formula, space group, system, method, result
WMoRu5Ag, Amm2, -, PBEsol+DMFT, largest lasting moment of a d shell in the paramagnet 0.116 μB; largest instantaneous moment of a d shell 1.786 μB; mass enhancement of the quasiparticles 1.169
RuTa3, "P4/mmm, no. 123", -, PBEsol+DMFT, largest lasting moment of a d shell in the paramagnet 0.080 μB; largest instantaneous moment of a d shell 1.504 μB; mass enhancement of the quasiparticles 1.035
AlRh2Ta, "P4/mmm, no. 123", -, PBEsol+DMFT, largest lasting moment of a d shell in the paramagnet 0.009 μB; largest instantaneous moment of a d shell 1.186 μB; mass enhancement of the quasiparticles 1.039
Zn4W2Ti3Sc3, "I4/mmm, no. 139", -, PBEsol+DMFT, largest lasting moment of a d shell in the paramagnet 0.747 μB; largest instantaneous moment of a d shell 1.890 μB; mass enhancement of the quasiparticles 1.211
PdFe3B2, "Fmm2, no. 42", -, PBEsol+DMFT, largest lasting moment of a d shell in the paramagnet 1.729 μB; largest instantaneous moment of a d shell 2.304 μB; mass enhancement of the quasiparticles 3.373
CoTa2, "I4/mcm, no. 140", -2% biaxial strain in the (110) plane, PBEsol+DMFT, largest lasting moment of a d shell in the paramagnet 0.091 μB; largest instantaneous moment of a d shell 1.431 μB; mass enhancement of the quasiparticles 1.077
2H-NbS2, P63/mmc, +2% uniaxial strain along [11-20], PBEsol+DMFT, largest lasting moment of a d shell in the paramagnet 0.254 μB; largest instantaneous moment of a d shell 1.692 μB; mass enhancement of the quasiparticles 1.177
CoC2N2S2, "C2/m, no. 12", at 1.5 GPa, PBEsol+DMFT, largest lasting moment of a d shell in the paramagnet 2.760 μB; largest instantaneous moment of a d shell 2.820 μB
FeAs2O, "Pmc2_1, no. 26", -3.6% uniaxial strain along [100], PBEsol+DMFT, largest lasting moment of a d shell in the paramagnet 3.757 μB; largest instantaneous moment of a d shell 3.800 μB
MnCd2I5Cl, "Cm, no. 8", -3% uniaxial strain along [100], PBEsol+DMFT, largest lasting moment of a d shell in the paramagnet 4.868 μB; largest instantaneous moment of a d shell 4.881 μB
Ni4Fe, "I4/m, no. 87", -, PBEsol+DMFT, largest lasting moment of a d shell in the paramagnet 2.389 μB; largest instantaneous moment of a d shell 2.665 μB
Ni3PtSr2, "R-3m, no. 166", -, PBEsol+DMFT, largest lasting moment of a d shell in the paramagnet 0.139 μB; largest instantaneous moment of a d shell 0.950 μB; mass enhancement of the quasiparticles 1.552
ZnPdSc2, "P4/mmm, no. 123", -, PBEsol+DMFT, largest lasting moment of a d shell in the paramagnet 0.000 μB; largest instantaneous moment of a d shell 0.746 μB; mass enhancement of the quasiparticles 1.003
Pt2CoFe, "P4/mmm, no. 123", -, PBEsol+DMFT, largest lasting moment of a d shell in the paramagnet 2.684 μB; largest instantaneous moment of a d shell 2.888 μB
SnPd2Au, "P3m1, no. 156", on the lattice of AuAg2Sn, PBEsol+DMFT, largest lasting moment of a d shell in the paramagnet 0.033 μB; largest instantaneous moment of a d shell 0.638 μB; mass enhancement of the quasiparticles 1.046
NbPt2, Immm, -, PBEsol+DMFT, largest lasting moment of a d shell in the paramagnet 0.062 μB; largest instantaneous moment of a d shell 1.721 μB; mass enhancement of the quasiparticles 1.059